First-principles data

ST12 silicon was studied in PBE, where its net magnetization equals 0.0 μB per atom.
Within r2SCAN, LaSbF$_8$ (P$\bar{1}$) is found to have an E$_{form}$ of -3.2 eV atom⁻¹.
NpBe$_2$Si$_2$ (C2/m) was studied in r2SCAN (remark: the magnetic order is undecided), where its largest local moment equals 3.52 μ_B, its J$_s$ equals 0.00 T, its magnitude of the spin polarisation P at the Fermi energy equals 0.0 % and its energy of the lowest non-ferromagnetic order relative to the ferromagnetic state equals -3 meV per magnetic atom.
Within r2SCAN+rVV10, Pt$_2$SeBr$_2$ (Immm) is found to have a calculated density of 8.22 g cm⁻³, an energy relative to the most stable decomposition products of 30 meV per atom and a crystal binding energy relative to isolated atoms of 3.89 eV atom⁻¹.